Computed values

PET-MAD-S 1.6 (machine-learned potential) gives InAl3PAs3 [P3m1] a heat of formation of -0.54 eV per atom.
DFT (r2SCAN) predicts that Mg3Al2O6 [No. 160] has a heat of formation of -2.99 eV per atom.
AM05 gives YTiGe [No. 129] (remark: doubtful: it includes the strain energy of another functional's geometry) a heat of formation of -0.74 eV per atom.
rVV10 predicts that C4MnNS5 [C2/c] has a heat of formation of 0.45 eV per atom.